Calculated properties

Compound	Space group	System	Functional	Remark	Result	experiment
Nb2MoGe2Si4	C2, monoclinic	P = 6 GPa	N12	-	reflectance at 589 nm 53.72 %; refractive index at 589 nm 5.091; extinction coefficient at 589 nm 2.626; refractive index at 193 nm 1.986; extinction coefficient at 193 nm 3.608	-
InGa3PSb3	Amm2	+3% biaxial strain in the (100) plane	rSCAN	-	reflectance at 589 nm 40.42 %; refractive index at 589 nm 4.009; extinction coefficient at 589 nm 1.352; refractive index at 193 nm 0.888; extinction coefficient at 193 nm 2.299	-
corundum-type V2O3	R-3c	+1% biaxial strain in the (11-20) plane	DFT-r2SCAN	doubtful: two programs disagree under PBEsol	reflectance at 589 nm 12.64 %; refractive index at 589 nm 1.759; extinction coefficient at 589 nm 0.665; extinction coefficient at 193 nm 1.154	-
HfTiRhCu3	P4mm, tetragonal	-	DFT-r2SCAN	-	reflectance at 589 nm 50.02 %; refractive index at 589 nm 4.117; extinction coefficient at 589 nm 2.602; refractive index at 193 nm 1.473; extinction coefficient at 193 nm 2.360	-
Cu2HgSnSSe3	Aem2	-	DFT-PBEsol	-	reflectance at 589 nm 29.50 %; refractive index at 589 nm 2.866; extinction coefficient at 589 nm 1.146; refractive index at 193 nm 1.861; extinction coefficient at 193 nm 1.920	-
Ru4Pd4Ni	I4/mmm	+3% uniaxial strain along [001]	DFT-PBEsol	-	reflectance at 589 nm 77.16 %; refractive index at 589 nm 2.617; refractive index at 193 nm 0.765; extinction coefficient at 193 nm 2.079	-
antiperovskite tetracobalt nitride	-	P = 4 GPa	DFT-PBEsol	-	reflectance at 589 nm 55.62 %; refractive index at 589 nm 2.464; extinction coefficient at 589 nm 3.195; refractive index at 193 nm 1.716; extinction coefficient at 193 nm 1.801	-
TiAlO3	Pnma, orthorhombic	ε_biax = +4.5% in the (001) plane, all other strains zero	DFT-PBEsol	-	reflectance at 589 nm 14.08 %; refractive index at 589 nm 2.080; extinction coefficient at 589 nm 0.443; refractive index at 193 nm 2.350; extinction coefficient at 193 nm 1.518	-
anatase titanium dioxide	I4_1/amd, tetragonal	uniaxial [100] strain of -1.5%, laterally clamped	DFT-r2SCAN	doubtful: two programs disagree under PBEsol	reflectance at 589 nm 20.05 %; extinction coefficient at 193 nm 1.063	-
SnBiTe3	P2_1/m, monoclinic	-	DFT-PBEsol	-	reflectance at 589 nm 59.33 %; refractive index at 589 nm 5.230; extinction coefficient at 589 nm 3.553; refractive index at 193 nm 0.793; extinction coefficient at 193 nm 1.895	-
mercury telluride	P6_3/mmc, hexagonal	-	DFT (LDA)	-	reflectance at 589 nm 42.27 %; refractive index at 589 nm 4.086; extinction coefficient at 589 nm 1.563; refractive index at 193 nm 1.211; extinction coefficient at 193 nm 1.659	HgTe (F-43m): refractive index 3.7
YGaSn	P6/mmm, hexagonal	cell parameters taken from PuGaSn	DFT-r2SCAN	-	reflectance at 589 nm 64.99 %; refractive index at 589 nm 3.367; extinction coefficient at 589 nm 4.404; refractive index at 193 nm 0.730; extinction coefficient at 193 nm 2.502	-